scalar-relativistic r²SCAN run on an isolated pair of neutral S and Se atoms, lowest electronic state found, positive if the Se end is positive finished: net electric dipole at a pair distance of 0.2 Å = -0.29 D, net electric dipole at a pair distance of 0.25 Å = -2.27 D, net electric dipole at a pair distance of 0.3 Å = -3.70 D, net electric dipole at a pair distance of 0.35 Å = -0.95 D, net electric dipole at a pair distance of 0.4 Å = -0.96 D, net electric dipole at a pair distance of 0.45 Å = -1.12 D
HSE06 on r²SCAN geometries run on non-crystalline Ga₂O₃, O atom (of a hydroxyl; neighbours Ga at 1.89 Å (which has 5 O), Ga at 1.96 Å (5 O); H at 0.980 Å; 0.98 Å from the defect) at interstitial H (charge -1; as a hydroxyl; nearest metals Ga at 2.4 Å, Ga at 2.4 Å, Ga at 2.5 Å, Ga at 2.8 Å and Ga at 3.2 Å) (remark: such values missed their lab check; a learned potential made the glass; metals trap two of the electrons, and in HSE06 such forms are almost never as stable as charge +1; includes a lasting rearrangement of the glass) finished: ¹⁷O NMR quadrupolar coupling parameter C_Q = 6.92 MHz, quadrupolar asymmetry = 0.50
harmonic transition-state theory on optB88-vdW//rev-vdW-DF2 run on the reaction SiH3Br* → SiH2Br* + H* on Si-terminated NbSi2(10-12) (remark: the same calculation in rev-vdW-DF2 missed its lab check on barriers; it probably has a faster way to split) finished: log₁₀(k_−1/s⁻¹), reverse step, per site with θ = 1 for each reacting adsorbate, T = 300 °C = 8.9, log10 of the reaction probability per gas-surface collision at 300 °C = 0.0
ωB97X-D3(BJ) run on reactant complex of the gas-phase protolysis Ir(Me-amd)(CO)2 + N2H4 → Ir(NH2NH)(CO)2 + HMe-amd, singlet; HMe-amd: N,N'-dimethylacetamidine, Me-amd: N,N'-dimethylacetamidinate finished: relative entropy at 298 K and 1 bar (vs. separated reactants) = -154.9 J/(mol K), Hirshfeld partial charge summed over the first reactant's atoms = -0.01 e